DFT results

Calculations on orthorhombic CsTbZnS3 [Cmcm] with r2SCAN+rVV10 yield an energy separation ΔE to the next valence band of 0.00 eV.